When Cs3PuO4(OH)2·H2O (P21/c) is calculated with r2SCAN+U, the net moment is 0.07 μB/atom.
We ran r2SCAN on TlBa2LaCu2O7 (Pmm2) and found that its net moment is 0.00 μB/atom.
We ran r2SCAN on the Ti-Pd-Al compound Ti2PdAl (Cmmm, No. 65) and found that its net moment is 0.00 μB/atom.
We ran r2SCAN on the Ni-Pt compound Ni7Pt5 (C2/m, No. 12) and found that its net moment is 0.62 μB/atom.